Computed values

formula	case	theory	remark	ΔE_f(min) + ΔE_m(long-range) for charge state +1 [eV]
H interstitial defect in amorphous InGaZnO4, cooling rate = 270 K/ps	structure 5, 168 atoms per cell, E_F = E_C, μ = ½E(H2)	r2SCAN meta-GGA	a learned potential made the glass; the activation energy is too high, to judge by measurements	-0.13